hydroxylated α-cristobalite SiO2(101) (single silanols, 4.9 OH/nm²), band of the C-H stretch of CH bonded to two C and Hf (10 modes per cell) at the reacting site after the step O-H* + HfCp2Me2 → O-Hf(C5H5)2Me* + CH4, slab model with a cell area of 1.6 nm² by r²SCAN+rVV10 (remark: such values missed their lab check in r2SCAN+rVV10; the product may have lower forms) -> intensity-weighted mean harmonic frequency 3231 cm⁻¹, Morse-estimated fundamental ν_01 3107 cm⁻¹, harmonic wavenumber with deuterium substituted for hydrogen 2400 cm⁻¹
Si0.5Ge0.5(100), with OH on each dimer's Si and H on its Ge, on alternate sides of the row, etch step (*GeH)(*Si)2Si(OH) + HF(g) + HF(g) → (*GeH)(*Si)2SiF + HF(g) + H2O(g) (HF replacing OH, with a second HF as the proton's relay), at the Si that starts bonded to O at 1.66, Si at 2.35, Si at 2.36 and Ge at 2.47 Å, whose 1.66 Å bond breaks, 1.22 nm² cell by r²SCAN+rVV10 (remark: not checked against measurements; one random arrangement of the alloy) -> ΔE_ads of the co-adsorbed reactant pair (negative if favorable) -1.46 eV, relative energy of the separated products (separated reactants = 0) -0.40 eV, ΔE_rxn from isolated reactants to adsorbed products (before desorption) -1.26 eV, ΔE_des for removal of both gas-phase products 0.86 eV
bare (111)-oriented copper surface, N atom (in C4H12N2Ti; bonded to 2 C and Ti; one of 2 alike) of the adsorbed product of the step Ti(NMe2)3* → Ti(NMe2)2* + NMe2* (earlier: Ti(NMe2)4 dissociates at its bond to NMe2), adsorption density 1.14 nm⁻² by r²SCAN ΔSCF on r²SCAN+rVV10 geometries (remark: its lab check passed, but had no case like this; the product may have lower forms; the hole is probably overscreened in this small cell) -> E_B(N 1s) (E_F = 0, calibrated to one experimental line) 398.07 eV
bare NiSi(010), in the setting Pnma, whose b is the shortest axis, O atom (bonded to C; O-C 1.19 Å; one of 2 alike) of intact adsorbed dicobalt hexacarbonyl tert-butylacetylene, coverage 0.44 per nm² by RPBE ΔSCF on r²SCAN+rVV10 geometries (remark: not checked against measurements; the thin slab distorts; the surface is metastable, as it has a lower form; partly dissociated, with a bond stretched by over 18%; a bond of the surface opens) -> ΔE_B(O 1s) + Φ(adsorbate-free surface), relative to gaseous Co2(CO)6(HC≡CtBu), O bonded to C -4.00 eV